First-principles data

compound  symmetry  case  theory  remark  result  observed
clean amorphous InGaZnO4  -  Cl atom (bonded to B, and to Zn of the surface) of intact adsorbed BCl3, surface coverage 0.86 nm⁻²  PBEsol ΔSCF on r2SCAN+rVV10 geometries  not checked against measurements; one small patch, and a learned potential made the glass; partly dissociated, with a bond stretched by over 18%; at best metastable, as a reacted form is lower  core-level Cl 2p3/2 binding-energy shift (relative to Cl bonded to B in gaseous BCl3) -1.81 eV  -
bare tungsten(110)  -  reaction Hf(MeCp)2Me(OMe) → Hf(MeCp)2(OMe)* + Me* (Hf(MeCp)2Me(OMe) = methoxo(methyl)bis(methylcyclopentadienyl)hafnium) at a full inhibitor layer of trimethoxy(propyl)silane (bound by Si(nPr)(OMe)3 → SiC5H13O2* + CH2O* + ½ H2; 2.0 per nm²), less one molecule per cell,, lateral cell area: 1.48 nm²  optB88-vdW//r2SCAN+rVV10  not checked against measurements; other bonds change too; the reference layer relaxed to a lower form  reaction energy (from the separated reactants to the adsorbed products) -1.27 eV  -
reaction Pt(cod)* → Pt* + cod* on Si-terminated PtSi(011) (axes b < a < c)  -  cod: 1,5-cyclooctadiene  rev-vdW-DF2  this method missed its lab check; the saddle has no imaginary mode on a rigid slab  activation barrier from the adsorbed reactant 1.73 eV  -
Si(OH)3–OSi(OH)3 + H3O⁺(aq) (Si–O acid hydrolysis, SiO2 cluster model)  -  associative attack at 1 molar etchant, with 4 more water molecules included explicitly  r2SCAN-D4/SMD//B3LYP-D4  this method missed its lab check; the change with temperature is unreliable; probably too high, as the hydronium must stay beside the bond  log10 of the Eyring rate per bond in s⁻¹ (80 °C, 1 mol/L of etchant) -0.3; log10 of the Eyring rate per bond in s⁻¹ (160 °C, 1 mol/L of etchant) 0.1  -
TiO2:Al (rutile, 2 Al_Ti + 1 V_O in 8 f.u.)  -  (001) film, biaxial strain η = 0%, minimum-energy configuration among those sampled, Cm space group, ideal rutile coordinates with a ≤ b, single domain, strain-clamped, at 0 K  r2SCAN+rVV10 with PBEsol's Born charges and ε∞  this method missed its lab check; undoped rutile TiO2 comes out much too soft  permittivity between fields of ±1 MV/cm (normal to the film) 66.1; polarization induced by 1 MV/cm (normal to the film, in the stiffer sense) 5.52 μC/cm²; energy density stored at 1 MV/cm (normal to the film, in the stiffer sense) 2.66 J/cm³  -
alpha-GeTe  R3m  Pt dopant on a Ge site (Pt(Ge))  r2SCAN+rVV10  this charge state isn't settled  distance from the Pt atom to its nearest neighbour, Te (charge 0) 2.72 Å; displacement of the Pt atom from the lattice site (charge 0) 0.20 Å; distance from the Pt atom to its nearest neighbour, Ge (charge -2) 2.59 Å; displacement of the Pt atom from the lattice site (charge -2) 2.11 Å  -
diamond cubic Si  -  substitutional Co (Co(Si)), ground-state configuration in each charge state  HSEsol  -  transition level above valence band (0/-1) 0.55 eV; pressure coefficient of the transition level's height above the valence band (0/-1) 6 meV/GPa; pressure coefficient of the transition level's depth below the conduction band (0/-1) -23 meV/GPa  Si (Fd-3m): defect level above the valence band 0.39 eV (for Co, acceptor)
amorphous 10:1:1 indium-gallium-zinc oxide  -  In atom (bonded to 5 O; 3.97 Å from the defect) at interstitial H (charge -1; as a hydroxyl; nearest metals In at 2.4 Å, In at 2.5 Å, In at 2.6 Å, In at 2.7 Å and In at 2.9 Å)  r²SCAN  not checked against measurements; a learned potential made the glass; the structure isn't a minimum in HSE06; it may ionize in a larger cell; metals trap two of the electrons, and in HSE06 such forms are almost never as stable as charge +1; includes a lasting rearrangement of the glass; without the cell's charged background, about 0.2 eV higher per unit of positive charge; with the core hole its sign may differ  initial-state In 1s binding-energy shift (relative to its element's mean in the defect-free film) 0.26 eV; initial-state In 1s binding-energy shift (relative to the same atom without the defect) 0.01 eV  -
chlorine-modified amorphous HfO2 in which 3.3 out of 6.7 OH per nm² have been substituted by Cl  -  lateral cell area of 1.20 nm²  r2SCAN+rVV10  a rebuilt layer, which a real surface needn't reach; from a provisional projection; one patch of a glass that a learned potential made  mean Cl-Hf ICOHP (added Cl bonded to 1 Hf) -4.23 eV; mean Cl-Hf bond order ICOBI (added Cl bonded to 1 Hf) 0.68  -
NH2N_ads on molybdenum (111)  -  -  r2SCAN+rVV10//rev-vdW-DF2  the same calculation in rev-vdW-DF2 missed its lab check  formation energy (against NH3(g) and H2(g)) 0.19 eV  -
adsorbate-free CoSi2(111) cut to expose an intact Si-Co-Si sandwich layer  -  F atom (bonded to Si; one of 2 alike) of intact adsorbed SiF2, surface coverage 0.91 nm⁻²  r2SCAN+rVV10  -  bond length F-Si 1.59 Å; height above the adsorbate-free surface's top heavy atom 2.6 Å  -
neutral Cl atom interacting with a neutral Sb atom in vacuum  -  lowest-energy state found, ratio of the interatomic potential to the unscreened nuclear repulsion  scalar-relativistic r2SCAN  not checked against measurements  screening function (1.2 Å apart) 0.00640; screening function (1.3 Å apart) 0.00460; screening function (1.4 Å apart) 0.00318; screening function (1.5 Å apart) 0.00209; screening function (1.6 Å apart) 0.00127; screening function (1.8 Å apart) 0.000229  -
the Al vacancy on Al-terminated CsCl-type RuAl(100)  -  ideal cut, lowest-energy termination  r²SCAN  this method missed its lab check on pure metals' adatoms; uses lower magnetic states in which it wasn't relaxed  migration barrier 1.57 eV; activation energy of diffusion, formation plus migration (stoichiometric crystal at 300 °C) 3.00 eV  -
L12 ScAl3  -  Zr dopant on an Al site (Zr(Al))  r²SCAN  not checked against measurements  lowest principal value of the elastic dipole (positive if it expands the crystal) 7.0 eV; middle principal value of the elastic dipole (positive if it expands the crystal) 7.0 eV; highest principal value of the elastic dipole (positive if it expands the crystal) 10.0 eV  -
4H-SiC  P63mc  P-H pair (P(Si)–H(i)), at the h site of Si, total magnetic moment 0 μ_B for q = +2 and 1 μ_B for q = +1, metastable configuration for q = +2  DD-r2SCAN  one charge is never the lowest (negative U); the pair isn't bound at some charges; one vibration describes it poorly; from an extrapolated curve; such values missed their lab check  Huang Rhys factor (charge +1, from the geometry of charge +2) 16  -
Ag cluster with 4 atoms on Ru(0001)  -  minimum-energy piled-up or vertical arrangement  r2SCAN+rVV10  the program warned about an electronic state  shortest Ag-Ag distance within the cluster 2.72 Å; shortest distance to a surface Ru atom 2.73 Å; net Bader charge on the cluster 0.03 e; net Hirshfeld spin moment on the cluster 0.0 μB; adhesion energy against the free cluster frozen in this shape (positive if bound) 7.52 eV  -
gaseous Se(SiMe3)F  -  name: fluoro(trimethylsilyl)selenium  binary-encounter-Bethe (BEB) theory on Hartree-Fock orbitals with an ωB97M-V threshold  not checked against measurements  peak total electron-impact ionization cross section 16.2 Å²; electron energy at the peak of the ionization cross section 73 eV  -
amorphous In-Ga oxide (In:Ga = 3:1)  -  O atom (bonded to 3 In and 1 Ga; to 2 In and 1 Ga without the defect; 3.02 Å from the defect) at an O vacancy holding one H (charge -1; as H on metal; the missing O was bonded to 3 In and 1 Ga; nearest metals In at 2.1 Å, Ga at 2.2 Å, In at 2.5 Å, In at 2.7 Å and In at 3.7 Å)  HSE06 on r2SCAN geometries  such values missed their lab check; a learned potential made the glass; it may ionize in a larger cell; metals trap two of the electrons, and in HSE06 such forms are almost never as stable as charge +1  quadrupole coupling C_Q of ¹⁷O -4.00 MHz  -
CF2 adsorbed on the clean AlN(10-10) surface  -  coverage 1.08 per nm², reacted: split into CF (on Al and N) and F (on Al), 1 C-F bond opened  r2SCAN+rVV10  not checked against measurements; other products may be lower  reactive adsorption energy from the gas (negative if exothermic) -5.14 eV  -
RhYB4  Pbam  after r2SCAN structural relaxation, unit cell with c < a < b  HSE  -  product ρλ of resistivity and mean free path (constant mean free path, along a) 24.5 ×10⁻¹⁶ Ω m²; product ρλ of resistivity and mean free path (constant mean free path, along b) 22.2 ×10⁻¹⁶ Ω m²; product ρλ of resistivity and mean free path (constant mean free path, along c) 44.7 ×10⁻¹⁶ Ω m²; product ρλ of resistivity and mean free path (constant mean free path, from the conductivity's mean over directions) 27.7 ×10⁻¹⁶ Ω m²  -
an O vacancy near the interface of amorphous Al2O3 on amorphous InGa3Zn2O8  -  0.3 Å into the amorphous InGa3Zn2O8 from interface 1, at a site bonded to 1 Al + 1 Ga + 1 Zn  HSE  one site in one model; this method missed its lab check  isotropic Ga-69 hyperfine coupling of the atom with the most spin (charge state +1) 1178.4 MHz  -
a-InGaO (In:Ga = 1:1)  -  In atom (neighbours O at 2.14, 2.15, 2.16, 2.18, 2.18 and 2.23 Å; nearest metal Ga at 3.04 Å; 4.71 Å from the defect) at an O vacancy (charge +1; the missing O was bonded to 2 In and 1 Ga; nearest metals Ga at 1.7 Å, In at 1.9 Å, In at 2.7 Å, Ga at 3.1 Å and Ga at 3.3 Å)  r²SCAN  a learned potential made the glass; this form is never the stable one in HSE06  net s spin on the atom (in its PAW sphere) 0.002 electrons; net p spin on the atom (in its PAW sphere) 0.002 electrons; net d spin on the atom (in its PAW sphere) 0.001 electrons  -
oxygen vacancy in amorphous Ga–Zn–O (Ga:Zn = 1:2)  -  156-atom supercell, sample 7, EF at the CBM, referenced to ½O2  DD-PBE0  a learned potential made the glass; not checked against measurements; the highest saddle's energy is only estimated; corrected for the glass's own relaxation  lowest formation energy plus long-range migration barrier (charge +2) 5.67 eV  -
α-quartz GeO2  -  interstitial Ti atom (Ti(i))  HSE  -  distance from the Ti atom to its nearest neighbour, O (charge +4) 1.69 Å; distance from the Ti atom to its nearest neighbour, O (charge +3) 1.76 Å; distance from the Ti atom to its nearest neighbour, O (charge +2) 1.72 Å; distance from the Ti atom to its nearest neighbour, O (charge +1) 1.76 Å; distance from the Ti atom to its nearest neighbour, O (charge 0) 1.75 Å  -
non-crystalline Al2O3 with 7.2 surface OH groups per square nanometer  -  reaction O-H* + Mo(NMe2)4 → O-Mo(NMe2)3* + HNMe2 (Mo(NMe2)4 = tetrakis(dimethylamido)molybdenum), supercell area 1.11 nm², p_gas = 10 Pa  transition-state theory on HSE06-D3(BJ)//r2SCAN+rVV10  r2SCAN+rVV10 missed its lab check on sticking probabilities; a lower path may exist; a lower, reacted state exists; a structure isn't fully relaxed; one patch of a glass that a learned potential made; the slab has a lower form  Arrhenius activation energy of the reaction from the adsorbed state (250 °C) 0.21 eV; log10 of the rate constant of the reaction from the adsorbed state in s⁻¹ (250 °C) 10.6; log10 of the reverse rate constant in s⁻¹ (250 °C) 12.4; log10 of the reaction probability per collision (250 °C) -0.1  -
the gas-phase ion-pair formation e⁻ + RuCp(SiH3)(CO)2 → RuCp(CO)2⁺ + SiH3⁻ + e⁻  -  -  B2GP-PLYP-D3(BJ)//ωB97X-D3(BJ)  not checked against measurements  thermochemical threshold energy at 0 K 9.00 eV  -
reaction C2* → 2 C* on Si-terminated C49-TiSi2(021) (axes a < c < b)  -  -  harmonic transition-state theory on rev-vdW-DF2  this method missed its lab check on barriers  log10 of the forward rate constant in s⁻¹ (200 °C) 4.4; log10 of the forward rate constant in s⁻¹ (300 °C) 6.0; log10 of the forward rate constant in s⁻¹ (400 °C) 7.1; log10 of the backward rate constant in s⁻¹ (300 °C, per site at unit coverages) -1.9  -
gadolinium and fluorine co-doped monoclinic Hf0.5Zr0.5O2 (P21/c) with cation-site and anion-site dopant fractions of 3.12% and 1.56% respectively  -  zero external stress, random alloy modelled by one Zr16Hf15GdO63F SQS  GGA-PBEsol  not checked against measurements  energy relative to the polar Pca21 phase -52.4 meV per formula unit  -
a free-standing (010) film of 6 cation layers cut from polar orthorhombic (Pca21) Hf0.5Zr0.5O2  -  polar axis c, Hf and Zr in alternate planes, with 2 × (O replaced by NH) on each face per 27 Å² cell  HSE06 on r2SCAN+rVV10 geometries  not checked against measurements  surface energy (mean of both faces, relative to the crystal and free NH3 and H2O at 0 K) 2.8 J/m2; energy relative to the bulk monoclinic (P21/c) phase and free NH3 and H2O at 0 K 847.0 meV per cation; energy of the crystal that it was cut from relative to the bulk monoclinic (P21/c) phase 66.5 meV per cation; energy change from the bare film (per O replaced by NH, taking up NH3 and giving off H2O, negative if favorable) 0.826 eV  -
monoclinic ZrO2  -  interstitial Cr atom (Cr(i))  DD-RSH-CAM  a lower state may be missing; less sure for a partly filled d or f shell; a charge may not be stable; this method missed its lab check  transition level above valence band (+1/0) 5.60 eV; transition level below conduction band (+1/0) 0.68 eV; transition level above valence band (0/-1) 5.74 eV; transition level below conduction band (0/-1) 0.55 eV  -
α-cristobalite SiO2(101) with 4.9 F per nm²  -  reaction Si* + F* + HNMe2(g) → Si(NMe2)* + HF(g) at a top Si atom (originally bonded to 3 O and 1 F), 1.63 nm² cell  r2SCAN+rVV10  not checked against measurements  reaction energy of the ligand's uptake 0.69 eV  -
gas-phase reaction Ti(N(CH3)2)2Cl2 → Ti(N(CH3)2)Cl2 + N(CH3)2  -  -  a collision-limit estimate on r2SCAN-D4//PBE0-D3(BJ) with Lindemann falloff  not checked against measurements  log10 of an upper bound on the rate constant in s⁻¹ (300 °C, in 100 Pa of N2) -8.9  -